Q: What does r2SCAN meta-GGA give for HfSiS in P4/nmm?
A: The energy width of the hyperbolic regime is 0.36 eV, the C*ab is 2, the L* value is 71, the a* is 0.00, the yellowness (b*) is 2 and the minimum plasma energy over polarizations is 1.23 eV.

Task: estimate the r2SCAN meta-GGA result for Ta5Mo4Fe in P4/mmm.
Answer: energy width of the hyperbolic regime 0.00 eV, C*ab 3, L* value 78, a* 2, yellowness (b*) 1 and minimum plasma energy over polarizations 3.76 eV

Q: What does r2SCAN+rVV10 give for Na8Cd in I4/mmm?
A: The energy width of the hyperbolic regime is 0.00 eV, the C*ab is 1, the L* value is 96, the a* is 0.00, the yellowness (b*) is 1 and the minimum plasma energy over polarizations is 4.46 eV.

Task: estimate the r2SCAN meta-GGA result for Y2Mn5Co12 in R-3m.
Answer: energy width of the hyperbolic regime 0.00 eV, C*ab 1, L* value 81, a* 1, yellowness (b*) 1 and minimum plasma energy over polarizations 2.82 eV

Q: What does r2SCAN meta-GGA give for Cu3Zn in P-6m2?
A: The energy width of the hyperbolic regime is 0.00 eV, the C*ab is 7, the L* value is 90, the a* is -1, the yellowness (b*) is 7 and the minimum plasma energy over polarizations is 8.27 eV.

Q: What does r2SCAN+rVV10 give for BiNiO3 in P21/c?
A: The energy width of the hyperbolic regime is 0.00 eV, the C*ab is 6, the L* value is 59, the a* is 2, the yellowness (b*) is 6 and the solar-weighted absorptance of a planar surface is 64 %.

Task: estimate the r2SCAN meta-GGA result for Hf3C2O in C2/m.
Answer: energy width of the hyperbolic regime 0.00 eV, C*ab 28, L* value 74, a* 6, yellowness (b*) 27 and minimum plasma energy over polarizations 3.88 eV

Q: What does r2SCAN meta-GGA give for Ru2FeSi in Fm-3m?
A: The energy width of the hyperbolic regime is 0.00 eV, the C*ab is 4, the L* value is 78, the a* is 2, the yellowness (b*) is -4 and the minimum plasma energy over polarizations is 4.65 eV.

Q: What does r2SCAN meta-GGA give for RuNbO4 in I41md?
A: The energy width of the hyperbolic regime is 0.00 eV, the C*ab is 2, the L* value is 62, the a* is 2, the yellowness (b*) is -1 and the solar-weighted absorptance of a planar surface is 70 %.

Task: estimate the r2SCAN meta-GGA result for PaRhAl5 in P4/mmm.
Answer: energy width of the hyperbolic regime 0.00 eV, C*ab 2, L* value 79.1, a* 0.00, yellowness (b*) 2 and minimum plasma energy over polarizations 2.28 eV

Task: estimate the r2SCAN meta-GGA result for Li2Cu2Si in R-3m.
Answer: energy width of the hyperbolic regime 0.00 eV, C*ab 14, L* value 72, a* 11, yellowness (b*) 9 and minimum plasma energy over polarizations 4.73 eV

Q: What does r2SCAN+rVV10 give for Ba3Rh2In2 in Pbcm?
A: The energy width of the hyperbolic regime is 0.00 eV, the C*ab is 7, the L* value is 78, the a* is 0.00, the yellowness (b*) is 7 and the minimum plasma energy over polarizations is 1.44 eV.

Task: estimate the r2SCAN meta-GGA result for Ni3Cu13 in C2/m.
Answer: energy width of the hyperbolic regime 0.00 eV, C*ab 5, L* value 85.3, a* 0.00, yellowness (b*) 5 and minimum plasma energy over polarizations 5.73 eV

Q: What does r2SCAN meta-GGA give for Co5Ni3 in Cmmm?
A: The energy width of the hyperbolic regime is 0.00 eV, the C*ab is 5, the L* value is 82, the a* is 4, the yellowness (b*) is -2 and the minimum plasma energy over polarizations is 6.73 eV.

Q: What does r2SCAN+rVV10 give for Sr3Mg2Sb4 in C2/m?
A: The energy width of the hyperbolic regime is 0.09 eV, the C*ab is 5, the L* value is 66.5, the a* is -1, the yellowness (b*) is -5 and the solar-weighted absorptance of a planar surface is 68 %.

Q: What does r2SCAN meta-GGA give for Tm2Ta3Ge4 in P21/c?
A: The energy width of the hyperbolic regime is 0.00 eV, the C*ab is 3, the L* value is 74, the a* is 2, the yellowness (b*) is 3 and the minimum plasma energy over polarizations is 2.49 eV.